Calculated properties

With r²SCAN, we obtain for an ordered substitutional alloy with Sc occupying 1/4 of the Al sites in AlN (#186) (wurtzite phase, neutral Al$_{3}$ScN$_{4}$ cell with P3m1 symmetry, Sc ordered in complete (0001) layers, under uniaxial tensile stress along [0001]) a minimum Sc–N distance at maximum stress among atoms that are neighbors in the unstrained crystal of 2.04 angstrom, a largest separation of initially neighbouring scandium and nitrogen atoms at the highest stress reached of 2.63 angstrom, a minimum Al–N distance at maximum stress among atoms that are neighbors in the unstrained crystal of 1.91 angstrom and a largest separation of initially neighbouring aluminum and nitrogen atoms at the highest stress reached of 2.18 angstrom.

Calculations on an O atom (bonded to 2 In and 1 Ga; 1.79 Å from the defect) at an O vacancy holding two H (charge +2; as one H on metal and a hydroxyl; the missing O was bonded to 3 In and 1 Zn; nearest metals In at 2.1 Å, In at 2.1 Å, In at 2.6 Å, Zn at 2.7 Å and Ga at 3.2 Å) in a-InGaZnO$_{4}$ (cooling rate 3 K/ps) with HSE06 on r²SCAN geometries (remark: such values missed their lab check; a learned potential made the glass) yield a ¹⁷O quadrupole coupling constant (C_Q) of 3.45 MHz.

Calculations on a pair made of phosphorus replacing silicon and phosphorus replacing silicon (P$_\text{Si}$–P$_\text{Si}$) in beta-Si$_{3}$N$_{4}$ (charge -1, spin 1/2, about C1 symmetry, nucleus: Si with 4 N at 1.73 to 1.75 Å, 2.88 Å from the atom with the most spin) with PBEsol on HSE06 geometries (remark: this charge is never the stable one) yield a net unpaired spin inside the atomic Voronoi polyhedron of 0.019 electrons.

Calculations on the F⁻ + TeF$_{2}$⁺ ion-pair channel of gas-phase TeF$_{3}$ under electron impact with CCSD(T)//ωB97X-D3(BJ) (remark: not checked against measurements) yield an E$_{th}$ (thermochemical, 0 K) of 9.11 eV.

With r²SCAN+rVV10, we obtain for a C atom (in CH3; bonded to 3 H, and to 3 Mo of the surface; one of 2 alike) of the adsorbed product of the step AlMe2* → AlMe* + Me* (earlier: AlMe3 monomer dissociates at its bond to Me) on clean Mo(110) (surface coverage 0.89 nm⁻²) (remark: the product may have lower forms) a minimum C–H bond length of 1.10 angstrom, a distance from C to its farthest bonded H neighbor of 1.14 angstrom, a shortest C(adsorbate)–Mo(surface) bond length of 2.28 angstrom, a d$_{max}$(C–Mo) to the surface of 2.43 angstrom and a z − z(top heavy atom of the adsorbate-free surface) of 1.7 angstrom.

Calculations on a phosphorus–indium divacancy (V$_\text{P}$–V$_\text{In}$) in zinc-blende InP (charge -2, atom: In with 3 P at 2.61 to 2.67 Å and 1 In at 3.15 Å, 2.1 Å from the defect) with PBEsol ΔSCF on r²SCAN geometries (remark: such values missed their lab check, which had only other elements; one k-point can split like atoms by about 0.3 eV) yield an In 3d BE shift vs. pristine crystal of -0.45 eV.

Calculations on a pair made of zinc on a lattice site and carbon on a lattice site (Zn$_\text{Si}$–C$_\text{Si}$) in Si-I (charge 0, spin 1, about C3v symmetry, nucleus: Si with 4 Si at 2.35 to 2.37 Å, 2.35 Å from the atom with the most spin, mean of 6 alike) with HSE (remark: the isotropic part lacks core polarization) yield a ²⁹Si HFC A$_{xx}$ (principal value of smallest magnitude) of -1.13 MHz, a ²⁹Si hyperfine parameter A$_{2}$ (principal values ordered by magnitude) of -1.62 MHz and a ²⁹Si principal hyperfine coupling constant of largest magnitude of -9.20 MHz.

With transition-state theory on rev-vdW-DF2//r²SCAN+rVV10, we obtain for the reaction C5H13O2Si* + H2 → C5H14O2Si + H* at a full inhibitor layer of trimethoxy(propyl)silane (bound by Si(nPr)(OMe)3 + H* → SiC5H13O2* + CH4O; 1.6 per nm²) on amorphous Ta$_{2}$O$_{5}$ with 4.7 OH/nm² (lateral cell area 1.27 nm², under 10 Pa of gas) (remark: r2SCAN+rVV10 missed its lab check on layers' densities and losses; one patch of a glass that a learned potential made; the slab has a lower form) an Arrhenius activation energy for reaction from the adsorbed state (250 °C) of 2.27 eV, a log10[k(250 °C)/s⁻¹] for the adsorbed precursor state reacting of -10.6, a log10(k$_{rev}$/s⁻¹) at 250 °C of 3.3, a k$_{B}$ T² d ln k$_{des}$/dT for the gaseous product at 250 °C of 0.95 eV, a log10 k in s⁻¹ for the product desorption step at 250 °C of 10.0 and a log10 of the fraction of impinging molecules that react at 250 °C of -24.4.